First-principles data

When KCsH$_{2}$ (R3m, No. 160) is calculated with RPA@r²SCAN, the E$_{form}$ is -0.26 eV/atom.
We ran PET-OMAD-S (machine-learned potential) on PtRh$_{7}$ (Fm$\bar{3}$m, No. 225) and found that its E$_{form}$ is -0.01 eV/atom.
When MoZrSe$_{3}$Te (P3m1, No. 156) is calculated with BEEF-vdW, the E$_{form}$ is -0.71 eV/atom.
When FeFrF$_{6}$ (R$\bar{3}$, No. 148) is calculated with GGA-PBEsol, the E$_{form}$ is -2.18 eV/atom.
When Ga$_{3}$In$_{3}$NPSb$_{4}$ (Pmm2, No. 25) is calculated with LDA (remark: doubtful: it includes the strain energy of another functional's geometry), the E$_{form}$ is -0.03 eV/atom.
When CdZn$_{5}$S$_{2}$Se$_{4}$ (P1, No. 1) is calculated with MACE-MPA-0 (machine-learned potential), the E$_{form}$ is -0.73 eV/atom.
When Ga$_{2}$Zr$_{6}$P (P$\bar{6}$2m, No. 189) is calculated with GGA-PBEsol, the E$_{form}$ is -0.76 eV/atom.
When CSi$_{2}$ (C2/m, No. 12) is calculated with PET-OMat-S (machine-learned potential), the E$_{form}$ is 0.22 eV/atom.